{"compound": "Ti8Si7Ge", "space_group": "P2/m", "method": "PBE", "electronic density of states near the Fermi level (within about 0.4 eV) [states/eV per atom]": 0.599}
{"compound": "HfSnSe3Te", "space_group": "P3m1, No. 156", "method": "LDA (VWN)", "electronic density of states near the Fermi level (within about 0.4 eV) [states/eV per atom]": 0.173}
{"compound": "Th4AsP3", "space_group": "Im-3m", "system": "Si substituting for As, 1 in 4", "method": "PBEsol", "electronic density of states near the Fermi level (within about 0.4 eV) [states/eV per atom]": 0.686}
{"compound": "HfTa2C3", "space_group": "Immm, No. 71", "method": "r²SCAN", "electronic density of states near the Fermi level (within about 0.4 eV) [states/eV per atom]": 0.263}
{"compound": "V2Al5", "space_group": "P4/mbm, No. 127", "method": "PBEsol", "electronic density of states near the Fermi level (within about 0.4 eV) [states/eV per atom]": 0.602}
{"compound": "α-titanium", "method": "PBEsol", "electronic density of states near the Fermi level (within about 0.4 eV) [states/eV per atom]": 1.254}
{"compound": "cubic CaRuO3", "space_group": "Pm-3m", "method": "r²SCAN", "electronic density of states near the Fermi level (within about 0.4 eV) [states/eV per atom]": 0.252, "spin polarisation of the electronic states near the Fermi level [%]": -60.03, "highest Γ-point phonon frequency of the simulation cell [cm⁻¹]": 762.1, "max. atomic spin moment ms [μB]": 1.127}
{"compound": "SnSi2Ge3", "space_group": "P3m1, No. 156", "method": "PBEsol", "electronic density of states near the Fermi level (within about 0.4 eV) [states/eV per atom]": 0.089}
{"compound": "GaBSb2", "space_group": "R3m", "system": "Si substituting for Sb (next to 3 B and 1 Ga), 1 in 14", "method": "PBEsol", "electronic density of states near the Fermi level (within about 0.4 eV) [states/eV per atom]": 0.112}
{"compound": "Sn5Ge2Si3", "space_group": "R3m, No. 160", "method": "PBEsol", "electronic density of states near the Fermi level (within about 0.4 eV) [states/eV per atom]": 0.171}
{"compound": "Si4GeC3", "space_group": "P-43m, No. 215", "method": "PBE", "electronic density of states near the Fermi level (within about 0.4 eV) [states/eV per atom]": 0.122}
{"compound": "PaPt3", "space_group": "P6_3/mmc, No. 194", "system": "substitutional Hf on the Pa site, on 1 of 6 sublattice sites", "method": "r²SCAN", "electronic density of states near the Fermi level (within about 0.4 eV) [states/eV per atom]": 0.459}
{"compound": "YMn6Sn2Ge4", "space_group": "P-6m2, No. 187", "method": "PBE", "electronic density of states near the Fermi level (within about 0.4 eV) [states/eV per atom]": 0.554, "spin polarisation of the electronic states near the Fermi level [%]": -0.66, "max. atomic spin moment ms [μB]": 2.188, "YMn6Sn6–YMn6Ge6 mixing energy (P6/mmm endmembers as reference) [meV/atom]": 65.89}
{"compound": "face-centered cubic copper", "system": "substitutional Pt, on 1 of 27 sublattice sites", "method": "r2SCAN+rVV10", "electronic density of states near the Fermi level (within about 0.4 eV) [states/eV per atom]": 0.266}
{"compound": "hexagonal Ni3Sn", "system": "substitutional Cd on the Sn site, on 1 of 6 sublattice sites", "method": "PBE", "remark": "doubtful", "electronic density of states near the Fermi level (within about 0.4 eV) [states/eV per atom]": 0.828}
{"compound": "Mo3Co3SnGeSi2", "space_group": "Pm, No. 6", "method": "LDA", "electronic density of states near the Fermi level (within about 0.4 eV) [states/eV per atom]": 0.914}
{"compound": "NbWS4", "space_group": "P-6m2, No. 187", "system": "substitutional vanadium on the Nb site, on 1 of 4 sublattice sites", "method": "PBE+D3(BJ)", "electronic density of states near the Fermi level (within about 0.4 eV) [states/eV per atom]": 0.343, "spin polarisation of the electronic states near the Fermi level [%]": -8.29, "max. atomic spin moment ms [μB]": 0.628}
{"compound": "HfTaN2", "space_group": "P-6m2", "system": "neutral H interstitial, 36-atom cell", "method": "PBE", "electronic density of states near the Fermi level (within about 0.4 eV) [states/eV per atom]": 0.312}
{"compound": "Pt7PdGeSi7", "space_group": "Pm", "system": "neutral Si vacancy (site 4 of 5), 32-atom cell", "method": "rev-vdW-DF2", "electronic density of states near the Fermi level (within about 0.4 eV) [states/eV per atom]": 0.245}
{"compound": "B20 nickel monosilicide", "space_group": "P2_13, No. 198", "system": "substitutional Al on the Ni site, 25% Al doping", "method": "LDA", "electronic density of states near the Fermi level (within about 0.4 eV) [states/eV per atom]": 0.379}
{"compound": "WMo2", "space_group": "P-3m1, No. 164", "system": "substitutional Cr on the W site, 16.7% Cr doping", "method": "rev-vdW-DF2", "electronic density of states near the Fermi level (within about 0.4 eV) [states/eV per atom]": 0.611}
{"compound": "TiMo3S4Se4", "space_group": "Pmm2, No. 25", "system": "neutral Se-site vacancy (next to 1 Mo and 2 Ti), supercell size: 24 atoms", "method": "GFN1-xTB (tight binding)", "remark": "doubtful: it relaxed to a cell whose proportions differ from the given one's by over 8%", "electronic density of states near the Fermi level (within about 0.4 eV) [states/eV per atom]": 0.501}
{"compound": "Si4Ge3C", "space_group": "R3m, No. 160", "system": "+3% biaxial strain in the (111) plane", "method": "PBEsol", "electronic density of states near the Fermi level (within about 0.4 eV) [states/eV per atom]": 0.126}
{"compound": "WMoSe2Te2", "space_group": "Pm, No. 6", "system": "substitutional Sb on the Se site (site 3 of 4), 25% Sb doping", "method": "PBE", "electronic density of states near the Fermi level (within about 0.4 eV) [states/eV per atom]": 0.356}
{"compound": "Sr2CuO4", "space_group": "I4/mmm", "method": "PBE", "remark": "doubtful", "electronic density of states near the Fermi level (within about 0.4 eV) [states/eV per atom]": 0.344}
{"compound": "Nb2SC MAX phase", "space_group": "P63/mmc", "system": "B substituting for C, 1 in 8", "method": "WC", "electronic density of states near the Fermi level (within about 0.4 eV) [states/eV per atom]": 0.423}
{"compound": "Pb3Si5", "space_group": "Pmm2", "method": "r²SCAN", "electronic density of states near the Fermi level (within about 0.4 eV) [states/eV per atom]": 0.220}
{"compound": "WTi3Si4", "space_group": "Pmm2, No. 25", "system": "neutral Si-on-Ti antisite (site 3 of 3), (001) biaxial strain ε = -0.5% (a {10-10} plane of the underlying hexagonal structure), 32 atoms per cell", "method": "PBE", "electronic density of states near the Fermi level (within about 0.4 eV) [states/eV per atom]": 0.564}
{"compound": "Al3FeCo2Ni2", "space_group": "I4mm", "system": "neutral Co-on-Al antisite (site 1 of 3), 32-atom cell", "method": "PBEsol", "electronic density of states near the Fermi level (within about 0.4 eV) [states/eV per atom]": 0.704, "spin polarisation of the electronic states near the Fermi level [%]": -31.71, "net spin magnetisation per cell [μB]": 21.38, "max. atomic spin moment ms [μB]": 2.729}
{"compound": "Hf2TiC3", "space_group": "Cmmm, No. 65", "method": "PBE", "electronic density of states near the Fermi level (within about 0.4 eV) [states/eV per atom]": 0.141}
{"compound": "CoFe", "space_group": "R-3m", "method": "PBE", "electronic density of states near the Fermi level (within about 0.4 eV) [states/eV per atom]": 1.188, "spin polarisation of the electronic states near the Fermi level [%]": -44.82, "max. atomic spin moment ms [μB]": 2.484, "measured": "CoFe (Pm-3m): ordered moment 2.9 μB (for Fe)"}
{"compound": "Nb5C2N3", "space_group": "P-6m2, No. 187", "system": "substitutional Ti on the Nb site (next to 3 C and 3 N), 20% Ti doping", "method": "PBEsol", "electronic density of states near the Fermi level (within about 0.4 eV) [states/eV per atom]": 0.484, "spin polarisation of the electronic states near the Fermi level [%]": 5.93, "net spin magnetisation per cell [μB]": 0.352, "max. atomic spin moment ms [μB]": 0.180}